Calculated properties

Formula & Symmetry & Theory & Remark & Energy of formation [eV/atom] \\
\hline
InPt₅Pd₂ & I4/mmm & SOGGA11 & - & -0.2 \\
ZnAlPSe & R3m & MACE-MPA-0 (machine-learned potential) & - & -0.6 \\
TlGaO₂ & Ima2 & DFT-HSE06 & - & -1.5 \\
Au₃Ag & Pmm2 & DFT-HSE06 & - & 0.0 \\
RuCo₂Ni & Cm & rSCAN & doubtful: it includes the strain energy of another functional's geometry & 0.1 \\
Ga₂Al₃As₄Sb & Imm2 & PET-OMat-S (machine-learned potential) & - & -0.3 \\
FeCoPdNi & P2/m & SevenNet-l3i5 (machine-learned potential) & - & 0.0 \\
YbPd2 & Fd-3m & DFT-PBEsol & doubtful: two programs disagree under PBEsol & -0.7 \\
Ti5Pt4Au & P4/mmm & r2SCAN+rVV10 & - & -0.9 \\
Nb₂V₃N₅ & P6̄m2 & DFT-r2SCAN & - & -1.3 \\
Mn₂CoGe & P4/mmm & optPBE-vdW & - & -0.1 \\
In₃B₂SbAs₄ & Imm2 & DFT (LDA) & doubtful: it includes the strain energy of another functional's geometry & 0.2 \\
Mn₂Al & I4/mmm & MACE-MPA-0 (machine-learned potential) & - & -0.3 \\
Ca₄N₂ClI & R3̄m & SCAN+rVV10 & doubtful: it includes the strain energy of another functional's geometry & -1.7 \\
Zr2Ti5C3N4 & R3m & DFT-PBEsol & - & -1.5 \\
CdSbP & C2 & DFT-PBEsol & - & 0.0 \\
NbPt & P2/m & BEEF-vdW & doubtful: it includes the strain energy of another functional's geometry & -0.6 \\
TaRuCoNi & Pmmm & AM05 & - & -0.3 \\
PbHg4S5 & P3m1 & DFT-r2SCAN & doubtful & -0.2 \\
MnPtO4 & C2/m & LAK & doubtful: it includes the strain energy of another functional's geometry & -1.3 \\
La₂Sc₄Bi₂S & Cm & BEEF-vdW & doubtful: it includes the strain energy of another functional's geometry & -0.7 \\
LiTlO & Pmmn & RPA@r2SCAN & - & -1.3 \\
ZnYAlSeTe₃ & P1 & MACE-MPA-0 (machine-learned potential) & - & -0.8 \\
Hf₄Mo & Fmmm & DFT-HSE06 & - & 0.2 \\
RuRhNi₂Cu₈ & I4/mmm & DFT (LDA) & doubtful: it includes the strain energy of another functional's geometry & 0.1 \\
Ti₂MoAl & P4/mmm & DFT (LDA) & - & -0.4 \\
Sc3HfCd4 & P4/mmm & DFT-r2SCAN & - & -0.2 \\
Cd₇O₃Te₄ & R3m & DFT-PBEsol & - & -0.4 \\
Se₇O₆F₃₀ & R3̄ & rVV10 & - & -1.3 \\
Co₅Ni₂ & C2/m & N12 & doubtful: it includes the strain energy of another functional's geometry & 0.0 \\
TiRhAgSn & F-43m & BLYP & - & -0.2 \\
In2B2Al3Sb7 & R3m & DFT-PBEsol & - & 0.2 \\